{"formula": "Rb2Cr2O3F2", "sg": "Cm", "xc": "PBE+U", "atomic volume [Å3/atom]": 19.6}
{"formula": "B1 MgSe", "xc": "DFT (LDA)", "hole effective mass (harmonic mean over directions) [m₀]": 0.573}